LAK with a full core hole on r²SCAN geometries run on amorphous ternary oxide containing gallium and zinc in a mole ratio of 1 to 2, O atom (of a hydroxyl; neighbours Zn at 1.87 Å (which has 4 O), Zn at 1.93 Å (4 O); H at 0.972 Å; 0.97 Å from the defect) at interstitial H (charge +1; as a hydroxyl; nearest metals Zn at 2.4 Å, Zn at 2.5 Å, Ga at 2.6 Å, Zn at 2.7 Å and Ga at 3.4 Å), 1 eV broadening, energy scale calibrated to ZnO's measured peak (remark: not checked against measurements; a learned potential made the glass; includes a lasting rearrangement of the glass) finished: cross-section at the top of the only O K-edge NEXAFS peak = 1.41 Mb
r²SCAN on r²SCAN+rVV10 geometries run on bare Pd(111), C atom (in C2H5Ga; bonded to 3 H and C) of reacted GaEt3 (split into C2H5Ga (on Pd) and 2 × C2H5 (on Pd)), coverage 0.95 per nm² (remark: other products may be lower) finished: Bader atomic charge q(C) in the electronic ground state = 0.01 e
optB88-vdW//rev-vdW-DF2 run on *CH3CH2I → *C2H5 + *I on Ru(0001) predosed with chlorine to 5.9 atoms nm⁻², 1.02 nm² cell (remark: the same calculation in rev-vdW-DF2 missed its lab check on clean surfaces' barriers; any barrier to entering the layer is left out) finished: Ea,app (from the gas-phase reactant) = -0.24 eV
ωB97X-D3(BJ) run on the gas-phase ligand exchange Rh(hfac)(CO)2 + SiH2I2 → RhI(CO)2 + SiH2IOC(CF3)(CHC(CF3)(O)), hfac: hexafluoroacetylacetonate finished: activation entropy ΔS‡ at 298 K and 1 bar for the singlet pathway from isolated reactants = -193.3 J/(mol K), change in zero-point energy on going from the free reactants to the singlet transition state = 2.6 kJ/mol
HSE06 run on hexagonal La2O3 (P-3m1), Hf on La's site next to a vacancy of La, charge -1, spin 1/2, about C1 symmetry, nucleus: O with 1 O at 2.20 Å and 5 La at 2.50 to 2.86 Å, with the most spin (remark: this charge is never the stable one; not fully relaxed) finished: ¹⁷O A-tensor eigenvalue of smallest magnitude = -5.88 MHz, oxygen-17 hyperfine interaction tensor eigenvalue with the middle absolute value = -7.11 MHz, ¹⁷O principal hyperfine coupling constant (largest in magnitude) = -253 MHz, core correction A1c to the ¹⁷O Fermi-contact hyperfine coupling = 72.2 MHz
one-shot HSE06 on r²SCAN+rVV10 orbitals and geometries run on freestanding ZrO2 membrane with (-111) faces and 6 cation layers, derived from the monoclinic P21/c polymorph, with 2 H2O taken up on each face, doped with 2 Y for Zr and 1 O vacancy per 44 Å² cell, dopants in the second cation layer (remark: not checked against measurements) finished: dopant solution energy (bixbyite Y2O3 consumed, monoclinic ZrO2 formed) = 0.472 eV per Y
r²SCAN-D4//ωB97X-D3(BJ) run on bimolecular gas-phase exchange TaBr5 + SiH(CH3)3 → TaHBr4 + SiBr(CH3)3 (remark: not checked against measurements) finished: H(products) − H(reactants) at 298 K = 6.9 kJ/mol
G0W0@ωB97X-D3(BJ)//ωB97X-D3(BJ) run on gaseous SeH(SMe), name: hydrido(methanethiolato)selenium (remark: not checked against measurements) finished: BE of occupied level 8 (levels counted from the highest, degeneracies grouped) = 22.8 eV, BE of occupied level 9 (levels counted from the highest, degeneracies grouped) = 24.9 eV
HISS run on a C dangling bond (backed by three Si) near the interface of SiO2 on the polar faces of 4H-SiC, 0.8 Å into the 4H-SiC from interface 2, the C face, (000-1), of 4H-SiC against SiO2, total charge 0, reaction: C-H + HCl → C-Cl + H2 (remark: one path at one site in one model; the reactants have a lower arrangement; not checked against measurements) finished: EIS − [E(neutral passivated site) + E(HCl, gas)] = 0.58 eV
r2SCAN run on amorphous ternary oxide containing indium and zinc in a mole ratio of 1 to 2, O atom (bonded to 1 In and 3 Zn; 3.26 Å from the defect) at an O vacancy (charge +2; the missing O was bonded to 2 In and 2 Zn; nearest metals In at 2.4 Å, In at 2.4 Å, Zn at 2.5 Å, Zn at 2.5 Å and Zn at 2.8 Å) (remark: such values missed their lab check; a learned potential made the glass; includes a lasting rearrangement of the glass) finished: ¹⁷O quadrupole coupling constant (C_Q) = 2.83 MHz, ηQ = 0.71
r²SCAN on r²SCAN+rVV10 geometries run on amorphous SiOCN with 11% H (modelled as Si40O40N18C10H14), reaction Si-C + HBr → Si-Br + H-C of one molecule with one Si-C bond, at one 1.98 Å bond picked for a low transition state and for a low product, with the attacked Si bonded to 2 O, 1 N and 1 C, and the leaving C to 2 H and 2 Si at angles of 97°, 109° and 140° to the bond (remark: barely checked against measurements; the glass is a bond-switching model; probably about 0.2 eV too low, to judge by coupled cluster on molecules) finished: TS energy (relative to the isolated molecule and bare glass) = 0.81 eV, energy barrier relative to the most stable pre-reaction complex at the bond = 1.09 eV
r²SCAN+rVV10 run on S-adsorbed Si(100) (θ = 13.5 S/nm², clean starting surface: p(2×2), buckled dimers), removal of one surface atom as SiS(g), 1.18 nm² cell (remark: not checked against measurements; a rebuilt layer, which a real surface needn't reach; an upper bound) finished: removal energy at the easiest site found, with any ligands taken from the surface = 5.04 eV